{"formula": "In₂Ga₂TeSe₅", "sg": "Cm, monoclinic", "xc": "r2SCAN+rVV10", "remark": "doubtful: it includes the strain energy of another functional's geometry", "formation energy referenced to the Cmc21 phases of InGaSe₃ and InGaTe₃ [meV atom⁻¹]": 2.555}